## Mg3BN3 (P4/mmm), (110) surface, 6.5 Å film
SCAN+rVV10 results
valence band maximum below the vacuum level: 4.1 eV